Computed values

| formula | symmetry | system | functional | unit cell dimension a [Å] | lattice parameter c [Å] | volumetric mass density [g cm⁻³] | ⟨d_NN⟩ [Å] | shortest Al nearest-neighbour distance [Å] | longest Al–X distance (X = first-shell neighbor) [Å] |
|---|---|---|---|---|---|---|---|---|---|
| InAl5SbAs5 | No. 156 | P = 1 GPa | HSE | 4.092 | 20.21 | 4.228 | 2.475 | 2.444 | 2.576 |